Crystal, Case, Functional, Remark, Passivation reaction energy (negative if exothermic) exchanging atoms with Br2 molecules (Fermi level at mid-gap of Si) [eV], "Passivation reaction energy (negative if exothermic) from HBr, releasing 1/2 H2 (Fermi level at mid-gap of Si) [eV]"
Si dangling bond (backed by three O) with added Br near the interface of SiO2 on Si(001), "3.1 Å deep in a-SiO2, measured from interface 1", r2SCAN, "one site in one model; the site was built around H, so may be tight; a lower structure may be missing; not checked against measurements", -3.24, -2.71